First-principles data

DFT (r2SCAN) gives U2Sr3N6 (space group #12) a rigidity modulus of 32 GPa and a modulus of elasticity of 88 GPa. DFT (r2SCAN) predicts that the (100) face of CoLaGe (space group #198) (spin-restricted) has a work function φ of 2.90 eV. hybrid DFT (HSE06) predicts that Ce2AlN3 (space group C2/c) has a calculated band gap of 1.62 eV. DFT (r2SCAN) gives Pt2Ba3O7 (space group #9) an E_f of -1.85 eV/atom. r2SCAN+rVV10 gives hexagonal close-packed magnesium an E_f of 0.00 eV/atom. r2SCAN+U gives NiBF5 (space group #85) an E_f of -2.72 eV/atom. DFT (r2SCAN) predicts that CaZnSiO4 (space group Pnma) has a volume per atom of 12.3 A^3/atom. RPBE against the same mixture relaxed again gives Ba2As (space group #164) (compare: mixture) an energy above the competing-phase mixture (RPBE) of -11 meV atom⁻¹. r2SCAN with independent particles and HSE06's gap, where absorption reaches 1 per μm predicts that Sr9Lu3ScGa2O18 (space group P-3c1) (gap: HSE06, wavelength: 589, thickness: 500) has a photon energy at which the absorption coefficient reaches 1 μm⁻¹ of 5.20 eV. DFT (r2SCAN) predicts that Na2B4N5H (space group #62) has a volume per atom of 10.9 A^3/atom. DFT (PBEsol) gives Ga2Zn2BaN4 (space group #84) a mass density of 6.62 g/cm³ and an energy above the lowest-energy combination of other phases of 69 meV atom⁻¹. r2SCAN+rVV10 predicts that ordered RhIn0.8Al0.2 (space group #12) has an E_f of -0.61 eV/atom.